compound  symmetry  theory  remark  V/N [Å3/atom]
Ba2ScFeO6  Fm-3m  HSE  not the ground state  13